Computed values

## PaTh$_4$Bi$_3$O$_{15}$ (R3m, #160), (10$\bar{1}$4) facet
DFT (r2SCAN) results
surface energy: 0.86 J/m2

## LaMnFeCrN4 (P32)
DFT (r2SCAN) results
largest atomic moment: 3.53 μB
magnetisation: 0.23 T
size of the spin polarisation at Fermi level: 100 %
lead of parallel spins over the best other order: -181 meV per magnetic atom

## NiSe (P4/nmm)
r²SCAN+rVV10 results
formation energy: -0.26 eV/atom
experiment: NiSe (phase not stated): formation enthalpy = -14.1 kcal/mol (298 K)

## Ho$_3$LiS$_4$ (Pm$\bar{3}$m, #221)
DFT (r2SCAN) results
volume: 20.1 Å³/atom

## HgMn$_2$Li (Fm$\bar{3}$m, #225)
DFT (r2SCAN) results
bulk modulus: 69 GPa

## IrPtBr$_7$ (C2/m, #12)
r²SCAN+rVV10 results
formation energy: -0.34 eV/atom

## IrSiO4 (Cmcm)
DFT (r2SCAN) results
density: 7.17 g/cm³
energy above competing phases: 282 meV/atom
cohesive energy: 5.56 eV/atom

## As$_9$F (R3, #146), (0001) facet
r²SCAN+rVV10 results
surface energy: 0.05 J/m2

## CrRu (Pmma)
DFT (r2SCAN) results
density: 9.61 g/cm³
energy above competing phases: 133 meV/atom
cohesive energy: 4.76 eV/atom
states at Fermi level: 1.12 per eV per atom

## Ta$_2$TiON$_4$ (Pmma, #51)
r²SCANh results
calculated least direct gap: 2.00 eV
calculated band gap with spin-orbit coupling: 1.99 eV
density: 8.17 g/cm³
energy above competing phases: 14 meV/atom

## Ba$_2$SiTe$_4$ (P2$_1$/m, #11), (1 1 $\bar{2}$) facet
DFT (r2SCAN) results
surface energy: 0.29 J/m2

## TiCa$_2$F$_6$ (Pmmn, #59)
r²SCAN+U results
density: 3.51 g/cm³
energy above competing phases: 9 meV/atom

## BiPbOF$_3$ (P4/nmm, #129), (1 0 0) facet
DFT (r2SCAN) results
surface energy: 0.33 J/m2

## Bi$_{12}$Rh$_3$Fe (R$\bar{3}$, #148)
r²SCAN+rVV10 results
formation energy: -0.06 eV/atom

## Sc$_2$YGe (P4/mmm, #123)
DFT (r2SCAN) results
remark: the magnetic order is undecided
magnetic moment: 0.22 μB/atom

## Tc$_2$NbSb (Fm$\bar{3}$m, #225)
DFT (r2SCAN) results
density: 10.52 g/cm³
cohesive energy: 5.63 eV/atom
states at Fermi level: 0.124 per eV per atom

## SnNiSb$_2$S$_6$ (R3, #146)
r²SCAN+rVV10 results
magnetic moment: 0.00 μB/atom

## Mn$_4$Cr$_2$GeSiC$_2$ (I$\bar{4}$2m, #121)
DFT (r2SCAN) results
formation energy: -0.08 eV/atom

## Nb$_2$SeS$_2$ (C2, #5)
r²SCAN+rVV10 results
volume: 19.1 Å³/atom

## TiVZn6 (Fm-3m)
DFT (r2SCAN) results
shear modulus: 58 GPa
Young's modulus: 147 GPa

## Mn$_2$Ca$_2$LiP$_3$ (Cmcm, #63)
hybrid DFT (HSE06) results
calculated band gap: 1.53 eV

## Al$_2$FeY (Cmcm, #63), double counting: fixed, bands: r2scan, kelvin: 600
r²SCAN+DMFT at 600 K with a fixed double counting, paramagnetic results
paramagnet's gap by DMFT: 0.0 eV
paramagnet's largest lasting local moment along one axis by DMFT: 0.81 μB
largest instantaneous local moment along one axis by DMFT: 1.88 μB

## VZn$_3$O$_5$ (P2$_1$, #4)
r²SCAN+U results
volume: 13.2 Å³/atom

## V$_3$P$_2$O$_8$ (Cmce, #64)
hybrid DFT (HSE06) results
remark: the magnetic order is undecided
magnetic moment: 0.00 μB/atom

## Ge$_3$S$_5$ (R$\bar{3}$m, #166)
r²SCAN+rVV10 results
magnetic moment: 0.00 μB/atom

## Ga$_6$B$_5$ (P2$_1$, #4)
the learned potential PET-MAD, at its own relaxed structure and not DFT's results
volume in a learned potential, at its own relaxed structure: 14.63 Å³ per atom
formation energy in a learned potential, at its own relaxed structures: 0.224 eV per atom
energy above rivals in a learned potential, at its own relaxed structures: 224 meV per atom

## Cu2Zn2O3 (P63/mmc)
DFT (r2SCAN) results
volume: 10.0 Å³/atom

## Ti$_2$ZnTe$_4$ (Cm, #8)
DFT (r2SCAN) results
shear modulus: 22 GPa
Young's modulus: 54 GPa

## VNbN$_2$ (P6$_3$/mmc, #194)
DFT (PBEsol) results
bulk modulus: 314 GPa

## P$_3$N$_5$ (Pna2$_1$, #33), (0 1 0) facet
DFT (r2SCAN) results
ionization potential: 7.12 eV

## LiHfPtGa (F-43m)
DFT (r2SCAN) results
formation energy: -0.90 eV/atom

## CuFe2O4 (Imma)
r²SCAN+U results
formation energy: -1.39 eV/atom
experiment: CuFe2O4 (α): formation enthalpy = -967.97 kJ/mol (298 K)